Simulation summary

## low-density amorphous InGaZnO4 (4.75 g/cm³), In atom (neighbours O at 2.06, 2.09, 2.18, 2.20 and 2.23 Å; nearest metal Zn at 2.95 Å; 6.76 Å from the defect) at an O vacancy holding one H (charge 0; as H on metal; the missing O was bonded to 1 In, 1 Ga and 1 Zn; nearest metals In at 1.7 Å, Zn at 2.2 Å, Zn at 3.2 Å, In at 3.4 Å and Ga at 3.4 Å)
DFT (r2SCAN) results
remark: not checked against measurements; a learned potential made the glass; this method's Ga and In couplings were 30 to 70% too small in two measured radicals; the isotropic part lacks core polarization; this form is never the stable one in HSE06
isotropic hyperfine constant A_iso of ¹¹⁵In: 33.8 MHz
¹¹⁵In A-tensor principal value (smallest by absolute value): 33.6 MHz
principal ¹¹⁵In hyperfine coupling constant of intermediate magnitude: 33.6 MHz
largest-magnitude eigenvalue of the In-115 hyperfine matrix: 34.0 MHz